Computed values

| Formula | Case | Method | Remark | Initial-state O 1s core-level binding energy shift relative to the O average in the defect-free film [eV] | Initial-state contribution to the O 1s binding energy shift, referenced to the same atom with no defect present [eV] |
|---|---|---|---|---|---|
| low-density non-crystalline InGaZnO₄ (mass density 4.75 g/cm³) | O atom (bonded to 1 Ga and 2 Zn; 3.91 Å from the defect) at interstitial H (charge -1; as a hydroxyl; nearest metals Ga at 2.5 Å, Zn at 2.5 Å, Ga at 2.9 Å, Zn at 2.9 Å and Zn at 3.2 Å) | DFT (r2SCAN) | not checked against measurements; a learned potential made the glass; metals trap two of the electrons, and in HSE06 such forms are almost never as stable as charge +1; includes a lasting rearrangement of the glass; without the cell's charged background, about 0.2 eV higher per unit of positive charge; with the core hole its sign may differ | -0.42 | -0.20 |